First-principles data

The etch step (*O)2SiF2 + H2O(g) → (*O)SiF2(OH) + *OH (H2O breaking the Si-O back bond; once the site has reacted with 1 HF) on amorphous SiO2 with 1.4 × 10¹⁴ free OH groups/cm² (1.45 nm² slab cell, reaction at the Si with starting bonds of 1.58 and 1.58 Å to F and 1.59 and 1.61 Å to O, of which the 1.61 Å one is cleaved) was studied in HSE06-D3(BJ)//r²SCAN+rVV10 with a ωB97M-V cluster correction (remark: r2SCAN+rVV10 missed its lab check on barriers; one patch of a glass that a learned potential made; one site of one small amorphous model; the surface is metastable, as it has a lower form), where its activation barrier (from the adsorbed state) equals 1.33 eV, its transition-state energy (relative to the separated reactants) equals 0.86 eV, its reverse barrier equals 1.66 eV and its overall barrier (largest rise from any state to a later one) equals 1.33 eV.